First-principles data

With transition-state theory on RPBE//r2SCAN+rVV10, we obtain for the reaction O-H* + O-SbCl2* → (O)2SbCl* + HCl (later ligand exchange; following O-H* + SbCl3 → O-SbCl2* + HCl; the grafted Sb is bonded to one O of the surface) on amorphous SiO2 with 4.1 OH per nm² (1.45 nm² cell) (remark: r2SCAN+rVV10 missed its lab check on barriers; one patch of a glass that a learned potential made; this method's largest rise lies between other states) a common logarithm of the reaction rate constant over the barrier (s⁻¹) at T = 100 °C of 1.1, a common logarithm of the reaction rate constant over the barrier (s⁻¹) at T = 200 °C of 3.4, a common logarithm of the reaction rate constant over the barrier (s⁻¹) at T = 300 °C of 4.9 and a common logarithm of the reaction rate constant over the barrier (s⁻¹) at T = 400 °C of 6.0.